DFT results

At the r²SCAN with HSE06's shift level, a-Al2O3-HfO2-ZrO2 (molar ratio 34.2:33.6:32.2) (remark: a learned potential made the glass) shows a calculated Tauc gap of 5.46 eV and a refractive index at 633 nm of 1.948.